r2SCAN+rVV10 gives stannite Cu2CdGeTe4 (001) on top of cubic CsPbCl3 (100) a work of separation of 0.34 J/m², a shortest distance across of 2.33 Å and an interface dipole of 0.66 eV.
r2SCAN+rVV10 predicts that tetragonal TiAl (001) on top of rhombohedral CrCl3 (0001) has a shortest distance across of 2.42 Å.
r2SCAN+rVV10 with HSE06 band edges gives the chalcopyrite MgGeAs2 (100)/chalcopyrite MgGeP2 (100) interface, coincidence cell 3 (remark: not checked against measurements) a valence offset (film less substrate) of 0.52 eV and a conduction offset (film less substrate) of -0.05 eV.
r2SCAN+rVV10 with HSE06 band edges predicts that the tetragonal AgGaSe2 (101)/SiC (110) (F-43m) interface has a valence offset (film less substrate) of 0.44 eV and a conduction offset (film less substrate) of -0.40 eV.